orthorhombic Cs5ScO4 (cesium scandium oxide) (Pmmn, no. 59)
functional: r²SCAN+SOC
spin splitting ΔEVB: 0.00 meV
valence-band spin-splitting coefficient α: 0.00 eV Å
spin-orbit-induced spin splitting in the conduction band: 0.00 meV
conduction-band spin-splitting coefficient α: 0.00 eV Å

NbIrCuIn (F-43m)
functional: r²SCAN+SOC
spin splitting ΔEVB: 0.00 meV
valence-band spin-splitting coefficient α: 0.09 eV Å
spin-orbit-induced spin splitting in the conduction band: 12 meV
conduction-band spin-splitting coefficient α: 0.19 eV Å

monoclinic GaAgP2O7 (P21/c, no. 14)
functional: r²SCAN+SOC
spin splitting ΔEVB: 0.00 meV
valence-band spin-splitting coefficient α: 0.00 eV Å
spin-orbit-induced spin splitting in the conduction band: 0.00 meV
conduction-band spin-splitting coefficient α: 0.00 eV Å

Ba(AsF6)F (P-1)
functional: r²SCAN+SOC
spin splitting ΔEVB: 0.00 meV
valence-band spin-splitting coefficient α: 0.00 eV Å
spin-orbit-induced spin splitting in the conduction band: 0.00 meV
conduction-band spin-splitting coefficient α: 0.00 eV Å

delta-GaSe (P63mc, no. 186)
functional: r²SCAN+SOC
spin splitting ΔEVB: 0.00 meV
spin-orbit-induced spin splitting in the conduction band: 0.00 meV

YZr3F15 (P-1)
functional: r²SCAN+SOC
spin splitting ΔEVB: 0.00 meV
valence-band spin-splitting coefficient α: 0.00 eV Å
spin-orbit-induced spin splitting in the conduction band: 0.00 meV
conduction-band spin-splitting coefficient α: 0.00 eV Å

tetragonal K3PaSe8 (potassium protactinium selenide) (I-42m, no. 121)
functional: r²SCAN+SOC
spin splitting ΔEVB: 0.00 meV
spin-orbit-induced spin splitting in the conduction band: 29 meV
conduction-band spin-splitting coefficient α: 0.16 eV Å

monoclinic LiRbSO4 (P21/c, no. 14)
functional: r²SCAN+SOC
spin splitting ΔEVB: 0.00 meV
valence-band spin-splitting coefficient α: 0.00 eV Å
spin-orbit-induced spin splitting in the conduction band: 0.00 meV
conduction-band spin-splitting coefficient α: 0.00 eV Å